DFT results

Within SevenNet-l3i5+D3(BJ) (machine-learned potential), the neutral F interstitial (F(i)) in monoclinic Ga2ScYN4 (space group P2/m) (32-atom cell, from the pure elements) is found to have a formation energy E_f of -1.38 eV.
A neutral missing Ga atom (VGa) in hexagonal Ga3PdSc2 (space group P63/mmc) (36-atom cell, from the pure elements) was studied in HSE06 (remark: doubtful: it includes the strain energy of another functional's geometry), where its formation energy E_f equals 1.47 eV.
Within HSE06, neutral antisite Tl on the Rb sublattice (TlRb) in cubic TlNaRb2F6 (space group Fm-3m) (40-atom cell, from the pure elements) (remark: doubtful: it includes the strain energy of another functional's geometry) is found to have a formation energy E_f of 2.26 eV.
Neutral antisite Ga on the Ir sublattice (GaIr) (9-fold site) in monoclinic GaIr4Y4 (space group C2/m) (27-atom cell, from the pure elements) was studied in HSE06 (remark: doubtful: it includes the strain energy of another functional's geometry), where its formation energy E_f equals 0.35 eV.
A neutral missing Ga atom (VGa) in tetragonal AlGa2 (space group P4/mmm) (54-atom cell, Ga-rich) was studied in PBEsol, where its formation energy E_f equals 0.52 eV.
Neutral antisite Pd on the Sn sublattice (PdSn) (site 5 of 5) in trigonal Sn5Cu4Au2Pd (space group P3m1) (36-atom cell, from the pure elements) was studied in vdW-DF3-opt2 (remark: doubtful: it includes the strain energy of another functional's geometry), where its formation energy E_f equals 0.18 eV.
Within PBEsol, a neutral missing In atom (VIn) in monoclinic Al5InAs6 (space group C2) (48-atom cell, from the pure elements) (remark: doubtful) is found to have a formation energy E_f of 3.64 eV.
Within HSE06, a neutral missing Al atom (VAl) (site 1 of 4) in triclinic Al4In2N3P3 (space group P1) (24-atom cell, from the pure elements) (remark: doubtful: it includes the strain energy of another functional's geometry) is found to have a formation energy E_f of 1.39 eV.